DFT results

| formula | symmetry | system | theory | remark | result |
|---|---|---|---|---|---|
| Y5AsSb4 | I4/mmm | (100) slab, 8.6 Å slab | HSE06 | - | work function 3.90 eV |
| monoclinic magnesium tungstate | - | germanium replacing tungsten (GeW), sublattice concentration 1/8 | PBEsol | - | net spin moment of the cell 2 μB; largest spin moment on one atom 0.537 μB |
| Y2Ni4Ga3Si | P-4m2 | neutral yttrium vacancy (VY), pure-element reservoirs, 30-atom supercell | MACE-MPA-0 (machine-learned potential) | doubtful | formation energy 4.02 eV |
| 1T-niobium disulfide | - | nitrogen replacing sulfur (NS), sublattice concentration 1/18 | r2SCAN+D3(BJ) | - | substitution energy 0.86 eV |
| Sc4GeAsTe2 | P2/m | antimony replacing arsenic (SbAs), sublattice concentration 1/4 | r2SCAN | - | density of states within about 0.4 eV of the Fermi level 0.344 states/eV per atom |
| MnAsSe2S2 | P-1 | - | r2SCAN+rVV10 | - | mean distance from S to its 3 nearest neighbours 2.401 Å |
| CaFePN | P4/nmm | - | v2-sregTM | - | density of states within about 0.2 eV of the Fermi level 0.290 states/eV per atom |
| Pt2Pd8MgInGe2 | I4/mmm | - | LDA | doubtful: it includes the strain energy of another functional's geometry | formation energy -0.44 eV per atom |
| Mg7Pt2Au2 | Imm2 | lithium replacing magnesium (LiMg) (next to 1 Au, 8 Mg and 3 Pt), 7.14% Li doping | r2SCAN | - | lattice constant a 4.297 Å; lattice constant b 12.42 Å; lattice constant c 7.371 Å; mean distance from the doped site to its 12 nearest neighbours 2.890 Å; change in volume per atom -1.564 % |
| AgAu3Sn | C2/c | (001) surface, 9.7 Å film | optB88-vdW | doubtful: it includes the strain energy of another functional's geometry | surface energy 0.76 J/m² |
| CaNiIn2 | Cmcm | (001) slab, 3.8 Å slab | AM05 | doubtful: it includes the strain energy of another functional's geometry | surface energy 1.23 J/m² |
| HfAu4Zn3 | Cmmm | - | r2SCAN | - | reflectance at 589 nm 69.82 %; refractive index at 589 nm 2.037; extinction coefficient at 589 nm 4.216; refractive index at 193 nm 1.217; extinction coefficient at 193 nm 1.781 |
| Ti5CuAl4 | P4/mmm | - | PBEsol | - | density of states within about 0.4 eV of the Fermi level 0.892 states/eV per atom |
| MgCd3SeTe3 | Pm | - | PET-OMAD-S+D3(BJ) (machine-learned potential) | - | transverse speed of sound in a polycrystal 1.475 km/s; elastic Debye temperature 157.5 K |
| SrRhGe2Si | I4mm | neutral rhodium vacancy (VRh), pure-element reservoirs, 45-atom supercell | vdW-DF3-opt2 | doubtful: it includes the strain energy of another functional's geometry | formation energy 2.40 eV |
| Ti5Ni4P4 | P-1 | neutral nickel antisite on the phosphorus site (NiP), pure-element reservoirs, 26-atom supercell | r2SCAN | - | formation energy 2.88 eV |
| 21R-silicon carbide | R3m | sodium replacing silicon (NaSi) (site 6 of 7), 3.57% Na doping | LDA | - | net spin moment of the cell 1 μB; largest spin moment on one atom 0.417 μB |
| Ti2RhNiSb2 | R3m | (11-20) slab, 8.4 Å slab | PBEsol | - | work function 4.30 eV |
| Ag2HgGeTe4 | I-4 | platinum replacing silver (PtAg) (site 1 of 2), sublattice concentration 1/8 | r2SCAN | - | lattice constant a 6.362 Å; lattice constant c 12.65 Å; mean distance from the doped site to its 4 nearest neighbours 2.602 Å; change in volume per atom -1.009 % |
| La2AsSe | Pmmn | neutral lanthanum vacancy (VLa) (next to 2 As and 4 Se), pure-element reservoirs, 32-atom supercell | PBEsol | doubtful | formation energy 3.43 eV |
| NbV3Cr2Co2 | I4mm | - | PBEsol | - | energy of mixing from V2CrCo and Nb2CrCo in the P4/mmm structure 28.10 meV/atom; Poisson's ratio (Hill average) 0.363; longitudinal speed of sound in a polycrystal 6.311 km/s; transverse speed of sound in a polycrystal 2.924 km/s; elastic Debye temperature 424.4 K |
| lead metastannate | C2/c | neutral tin vacancy (VSn) (site 1 of 2), pure-element reservoirs, 40-atom supercell | MACE-MPA-0 (machine-learned potential) | - | formation energy 5.51 eV |
| Ga3AlP2Sb2 | R3m | (11-20) surface, 10.2 Å film | r2SCAN | - | ionization potential 5.03 eV |
| La2Ru2Ga2C | C2/m | - | MACE-MPA-0 (machine-learned potential) | - | shear modulus (Hill average) 28.08 GPa; Young's modulus (Hill average) 74.82 GPa; Poisson's ratio (Hill average) 0.332; longitudinal speed of sound in a polycrystal 3.851 km/s; transverse speed of sound in a polycrystal 1.931 km/s; elastic Debye temperature 238.0 K |